First-principles data

Crystal & Functional & Work of separation W$_{sep}$ [J/m²] & Shortest interatomic distance across the interface [Å] & Contact potential difference [eV] \\
\hline
Cmcm ZrSi2(001) on Pm-3m TiTc(110) & r2SCAN+rVV10 & 3.97 & 2.35 & -0.168 \\